Computed values

Within TASK, V_O near the SiO<sub>2</sub>/4H-SiC(1-100) interface (3.2 Å deep in the a-SiO<sub>2</sub> layer measured from interface 2, bonded to 2 Si) (remark: one site in one model; one charge is only metastable; not converged with the cell's size; the same calculation in HSE06 missed its lab check) is found to have a thermodynamic transition level ε(+2/0) relative to the 4H-SiC valence band maximum of -0.43 eV.